DFT results

At the r2SCAN+rVV10 with HSE06 band edges level, ZrSiO4(110) [I41/amd] deposited on In2Ge2O7(110) [C2/m] shows a valence band offset (ZrSiO4 relative to In2Ge2O7) of 0.27 eV and a conduction band offset (ZrSiO4 relative to In2Ge2O7) of 2.89 eV.
At the r2SCAN+rVV10 with HSE06 band edges level, ZnCN2(110) [I-42d] deposited on GaN(10-10) [P63mc] shows a valence band offset (ZnCN2 relative to GaN) of -0.86 eV and a conduction band offset (ZnCN2 relative to GaN) of 0.86 eV.